Calculated properties

In impurity in zirconium(IV) carbide (ZrC) (No. 225) (chemical-potential range limited by precipitation of the pure elements or by vacancies forming spontaneously, without other compounds as competing phases) was studied in RPBE on r²SCAN geometries (remark: the same calculation in r2SCAN missed its lab check), where its equilibrium activation energy of diffusion by C vacancies, from its most stable site (Zr-rich) equals 3.04 eV and its equilibrium activation energy of diffusion by C vacancies, from its most stable site (C-rich) equals 5.42 eV.
An In atom (with a share of the trapped electrons; neighbours O at 2.11, 2.12 and 2.12 Å; nearest metal In at 2.70 Å; 3.25 Å from the defect) at interstitial H (charge -1; as a hydroxyl; nearest metals Ga at 2.4 Å, Ga at 2.5 Å, In at 2.6 Å, Ga at 2.8 Å and In at 3.2 Å) in amorphous phase of In-Ga-Zn-O with 2:3:1 cation stoichiometry was studied in r2SCAN meta-GGA (remark: such values missed their lab check, which had only other elements; a learned potential made the glass; the structure isn't a minimum in HSE06; metals trap two of the electrons, and in HSE06 such forms are almost never as stable as charge +1), where its quadrupole coupling C_Q of ¹¹⁵In equals -207 MHz and its field-gradient asymmetry η equals 0.83.
B_C–S_C in diamond (carbon) (most stable configuration of each charge state) was studied in HSE06 hybrid DFT, where its change in formation energy at a hydrostatic volume change of -1.5% (charge +1, Fermi level at the valence band top) equals 388 meV, its change in formation energy at a hydrostatic volume change of +1.5% (charge +1, Fermi level at the valence band top) equals -379 meV, its change in formation energy at -2% biaxial strain in the (001) plane in the most favourable orientation (charge +1, Fermi level at the valence band top) equals 1060 meV, its change in formation energy at +2% biaxial strain in the (001) plane in the most favourable orientation (charge +1, Fermi level at the valence band top) equals -631 meV, its change in formation energy at -1% strain under uniaxial stress along [110] in the most favourable orientation (charge +1, Fermi level at the valence band top) equals 271 meV and its change in formation energy at +1% strain under uniaxial stress along [110] in the most favourable orientation (charge +1, Fermi level at the valence band top) equals -164 meV.
Within B3LYP-D4/C-PCM, the fourth transition state in the aqueous cleavage of the Zr-N bond of Zr(OH)3-NHZr(OH)3 (a cluster model of the oxidised surface of a nitride of Zr) by H2O2 (keeping its O-O bond) (3 further explicit waters, etchant at 1 mol/L, a path on which the metal first binds the new group; at this point: Zr-N breaks and H transfer) is found to have a Zr-N distance (bond to the leaving group) of 3.423 Å and a magnitude of the imaginary frequency of 51 cm-1.
Within harmonic transition-state theory on rev-vdW-DF2, the reaction MoP* → Mo* + P* on Mo/N-terminated β-Mo2N(001) (remark: this method missed its lab check on barriers) is found to have a log10 of the forward rate constant in s⁻¹ (200 °C) of 7.0, a log10 of the forward rate constant in s⁻¹ (300 °C) of 8.0, a log10 of the forward rate constant in s⁻¹ (400 °C) of 8.7 and a log10 of the backward rate constant in s⁻¹ (300 °C, per site at unit coverages) of 7.9.
Within rev-vdW-DF2, an ordered monolayer of the sulfonic acid C8H18O3S (R-SO3H → RSO3* + H*, R = octyl, H* on a surface anion) on uncovered (110) surface of SnO2 with the rutile structure (3.11 molecules/nm², 2 per cell) (remark: not checked against measurements; sensitive to the slab's thickness) is found to have a reaction energy per molecule (from the uncoated surface and the gas, negative if favourable) of -3.14 eV and a reaction energy per area (from the uncoated surface and the gas, negative if favourable) of -9.7 eV/nm².
A Ga atom (bonded to 5 O; to 4 O without the defect; 3.58 Å from the defect) at an O vacancy (charge +2; the missing O was bonded to 1 Ga and 2 Zn; nearest metals Zn at 1.7 Å, Ga at 2.6 Å, Zn at 3.1 Å, Zn at 3.2 Å and Ga at 3.3 Å) in amorphous Ga-Zn-O with Ga:Zn = 1:2 was studied in HSE06 on r²SCAN geometries (remark: such values missed their lab check; a learned potential made the glass; the sign means little, as η is near 1), where its quadrupole coupling C_Q of ⁷¹Ga equals 23.7 MHz.
An N atom (bonded to 3 Si at 1.69 to 1.75 Å; 4.0 Å from the defect's centre; 0.4 Å into the amorphous Si4O5N2 from the interface) at a regular Si-Si bond with added 2 H (charge 0; 1.0 Å into the Si from the interface) in a stack of Si4O5N2 on Si(001) was studied in PBEsol ΔSCF on HSE06 geometries (remark: atoms' shifts narrowly missed their lab check; one small model of the interface; a bond of the stack has broken), where its core-level N 1s binding-energy shift (relative to the mean line inside the amorphous Si4O5N2 without the defect) equals -0.85 eV, its initial-state part of the N 1s shift (relative to the mean line inside the amorphous Si4O5N2 without the defect) equals -0.31 eV and its final-state (screening) part of the N 1s shift (relative to the mean line inside the amorphous Si4O5N2 without the defect) equals -0.54 eV.
Within HSE06 (relaxed in HSE06), H at an interstitial site in amorphous In-Sn-Zn oxide (In:Sn:Zn = 1:1:1 at. ratio) (remark: a learned potential made the glass; not checked against measurements) is found to have a standard deviation over sites of the lowest single-hop barrier (charge +1, the proton moves to another O) of 0.26 eV.
Within HSE06 hybrid DFT, Ge on Y's site next to Ge on Y's site in cubic Y2O3 (Ia-3) (charge -1, spin 1/2, on the Y site with 6 O at a mean 2.28 Å and the Y site with 6 O at a mean 2.28 Å, about C1 symmetry, nucleus: Ge with 3 O at 1.92 to 2.03 Å, part of the defect, 3.73 Å from the atom with the most spin) (remark: this charge is never the stable one; the isotropic part lacks core polarization) is found to have a principal ⁷³Ge hyperfine value (smallest in size) of -0.67 MHz, a principal ⁷³Ge hyperfine value (middle in size) of -0.75 MHz and a principal ⁷³Ge hyperfine value (largest in size) of -1.00 MHz.
As_N–Li_Ga in wurtzite gallium mononitride (No. 186) (charge +1, spin 1/2, about C1 symmetry, nucleus: Li with 3 N at 1.89 to 2.06 Å, 1 As at 2.32 Å and 3 Ga at 2.41 to 2.58 Å, part of the defect, 2.32 Å from the atom with the most spin) was studied in HSE06 hybrid DFT (remark: a lower, rearranged state exists), where its isotropic ⁷Li hyperfine coupling a equals 4.95 MHz, its axial ⁷Li hyperfine coupling b (A∥ = a + 2b) equals -0.84 MHz, its net spin on the atom (in its Voronoi cell) equals 0.006 electrons and its net p spin on the atom (in its PAW sphere) equals -0.001 electrons.
The point defect Ga_Zn in zinc blende ZnTe (charge state +1, free-carrier scattering neglected, defect concentration 1 × 10²⁰ cm⁻³, T = 300 K, RTA) was studied in HSE06 (partly with r²SCAN force constants) + T-matrix and Boltzmann transport (remark: the same calculation in r2SCAN missed its lab check on dopants that give free carriers; the defect's scattering is probably a little low), where its phonon frequency (below which 50% of the heat is carried) equals 0.96 THz and its phonon mean free path (below which 50% of the heat is carried) equals 420 nm.
An In atom (bonded to 5 O at 2.06 to 2.37 Å) in amorphous In-Ga-Zn oxide (In:Ga:Zn = 2:1:3) (defect-free, quenched sample 3) was studied in r2SCAN meta-GGA (remark: such values missed their lab check, which had only other elements; a learned potential made the glass), where its quadrupole coupling C_Q of ¹¹⁵In equals 195 MHz and its field-gradient asymmetry η equals 0.40.
The point defect Vac_O in α-quartz germanium(IV) oxide (No. 152) (spin-polarized, total moment 0 μB at charge state +2 and 1 μB at charge state +1) was studied in r2SCAN meta-GGA (remark: one charge is never the lowest (negative U); one vibration describes it poorly; from an extrapolated curve; such values missed their lab check), where its Huang Rhys factor (charge +1, from the geometry of charge +2) equals 150.
a-ZrO2/a-SiO2 interface with a nearby oxygen vacancy (d = 0.3 Å from interface 2 into a-SiO2, first shell 1 Si / 2 Zr, E_F = E_V (a-ZrO2), μ ref. O2 molecule) was studied in HSE06 hybrid DFT (remark: one site in one model; includes a wider rearrangement of the stack; not checked against measurements), where its formation energy (charge +2) equals -2.67 eV.
The etch step (*Ge)(*GeF)2GeF + HCl(g) → (*Ge)(*GeF)GeClF + *GeHF (HCl breaking the Ge-Ge chain bond) on Ge(110):F (1 F per top Ge) (simulation cell of 1.36 nm²) was studied in HSE06-D3(BJ)//r²SCAN+rVV10 (remark: r2SCAN+rVV10 missed its lab check on barriers), where its activation barrier (from the adsorbed state) equals 1.97 eV, its transition-state energy (relative to the separated reactants) equals 1.69 eV, its reverse barrier equals 1.12 eV and its overall barrier (largest rise from any state to a later one) equals 1.97 eV.
Within PBEsol on HSE06 geometries, C_Si–C_i in 4H-carborundum (No. 186) (4H polytype, charge +1, spin 1/2, on the quasi-cubic site of Si, about Cs symmetry, nucleus: C with 1 C at 1.47 Å and 3 Si at 1.92 to 2.04 Å, 2.41 Å from the atom with the most spin) is found to have an isotropic ¹³C hyperfine coupling a of 30.9 MHz, an axial ¹³C hyperfine coupling b (A∥ = a + 2b) of 2.20 MHz and a net spin on the atom (in its Voronoi cell) of 0.020 electrons.
Within r²SCAN+rVV10, the etch step HBr(g) → Br (on 1 Zr) + H (on 1 O), with the surface's Zr-F and Zr-F formed, and O-Zr and Zr-F parted (HBr splitting its H-Br bond, starting over Zr and O) on fluorinated m-ZrO2(-111) with F density 18.0 nm⁻² (simulation cell of 1.33 nm²) (remark: the saddle covers only a later part of the step; the surface is metastable, as it has a lower form) is found to have a Br-H distance at the transition state (a bond that the reaction breaks) of 1.68 Å and a lower bound on the transition state's imaginary frequency of 632 cm-1.
Within ωB97M-V//ωB97X-D3(BJ), the vapor-phase ligand metathesis of HfH2(CH3O)2 with AlH3 giving HfH3(CH3O) and AlH2(CH3O) is found to have a Eckart tunneling factor at the highest transition state (100 °C) of 1, a Eckart tunneling factor at the highest transition state (200 °C) of 1, a Eckart tunneling factor at the highest transition state (300 °C) of 1 and a Eckart tunneling factor at the highest transition state (400 °C) of 1.
Within HSE06-D3(BJ)//r²SCAN+rVV10, the reaction Si-H* + Cu(hfac)2 → Si-Cu(hfac)* + Hhfac (ligand exchange on a hydrogen-ended surface) on H-terminated Si(100)-(2×1) with one H per dimer atom (A = 1.18 nm² per surface cell) (remark: not checked against measurements; crowded by its periodic images) is found to have an activation barrier (from the adsorbed state) of 1.36 eV, a transition-state energy (relative to the separated reactants) of 0.55 eV and a reverse barrier (from the adsorbed products) of 0.69 eV.
Within r2SCAN meta-GGA, the point defect Mo_Al in rhombohedral perovskite lanthanum aluminium oxide (remark: the spin is unsure) is found to have a unpaired electrons (charge +3) of 0.0, a unpaired electrons (charge +2) of 1, a unpaired electrons (charge +1) of 2, a unpaired electrons (charge 0) of 3, a unpaired electrons (charge -1) of 2 and a local moment on the Mo atom (charge +2, in its PAW sphere) of 0.78 μB.
Within r2SCAN meta-GGA, V-substituted Si3Ge (P-4m2, 2.08% of Si atoms replaced, dopant density 7.5×10²⁰ cm⁻³) (ordered alloy, periodic neutral dopants, site beside 2 Si and 2 Ge, undoped r2SCAN lattice, site symmetry mm2, no SOC) (remark: not checked against measurements; another form is close in energy, and other methods may prefer it) is found to have a mean energy of the majority-spin V d level in the conduction band (above the valence band edge) of 1.20 eV, a bottom of the majority-spin V d level in the conduction band (above the valence band edge) of 0.93 eV, a top of the majority-spin V d level in the conduction band (above the valence band edge) of 1.65 eV, a filling of the majority-spin V d level in the conduction band of 0.0 % and a share on V of the majority-spin V d level in the conduction band of 44 %.
interstitial B at the metastable form of the Σ5 (310)[001] symmetric tilt grain boundary in θ-CuAl2 (one solute atom per 0.91 nm²) was studied in RPBE (remark: not checked against measurements; on the faces it's nearly two separate defects; the fracture surfaces are metastable), where its Rice-Wang change in the work of separation per solute atom (negative if embrittling) (solute at its most stable site on either fracture surface) equals -0.05 eV.
the Ga–O scission reaction between H3PO4 and a water-solvated gallium silicate cluster (Ga(OH)2(H2O)-OSi(OH)3) (3 added explicit waters, c(etchant) = 1 mol/L, via initial addition of the new group to the metal) was studied in ωB97M-V/C-PCM//B3LYP-D4 (remark: this method missed its lab check; the metal has fewer neighbors than in many solids, so may react far more easily than its film; the metal may hold too few waters; ωB97M-V's barriers on metals are below measured ones; forms with a further bridge, which can be much lower, were left out), where its Gibbs energy barrier at 25 °C (largest rise from the reactants or any minimum reached first) equals 35.0 kJ/mol and its log10 of the Eyring rate per bond in s⁻¹ (25 °C, 1 mol/L of etchant) equals 6.7.